1. AuAgTa₆ in Pm3̄, cubic: EAM (force field) longitudinal speed of sound in a polycrystal 3.984 km/s, transverse speed of sound in a polycrystal 1.825 km/s, elastic Debye temperature 230.2 K
2. Ti₃GeO in Pm3̄m, cubic, cell parameters taken from Ti₃PbO: SevenNet-0 (machine-learned potential) longitudinal speed of sound in a polycrystal 5.237 km/s, transverse speed of sound in a polycrystal 2.562 km/s, elastic Debye temperature 346.4 K
3. Zr2N2Te in Immm: SOGGA11 longitudinal speed of sound in a polycrystal 5.379 km/s, transverse speed of sound in a polycrystal 2.655 km/s, elastic Debye temperature 330.2 K
4. CrH₃ in Pm3̄m, cubic: MACE-MPA-0 (machine-learned potential) longitudinal speed of sound in a polycrystal 7.783 km/s, transverse speed of sound in a polycrystal 4.943 km/s, elastic Debye temperature 944.1 K
5. pyrite-type CoPS: PET-OMAD-S (machine-learned potential) longitudinal speed of sound in a polycrystal 7.654 km/s, transverse speed of sound in a polycrystal 4.625 km/s, elastic Debye temperature 652.5 K
6. Ni₃Pt₄Co in I4/mmm, tetragonal: PBEsol longitudinal speed of sound in a polycrystal 4.924 km/s, transverse speed of sound in a polycrystal 2.576 km/s, elastic Debye temperature 366.1 K
7. Ni3Se4 in Fd-3m: SevenNet-0 (machine-learned potential) longitudinal speed of sound in a polycrystal 4.264 km/s, transverse speed of sound in a polycrystal 1.514 km/s, elastic Debye temperature 196.8 K
8. TiMnIrGe in F-43m: MACE-MPA-0+D3(BJ) (machine-learned potential) longitudinal speed of sound in a polycrystal 5.370 km/s, transverse speed of sound in a polycrystal 2.766 km/s, elastic Debye temperature 387.9 K